Computed values

## tetragonal ordered SnS0.5Te0.5 (space group P4/mmm, tetragonal)
GGA-PBEsol results
volume per atom: 27.7 A^3/atom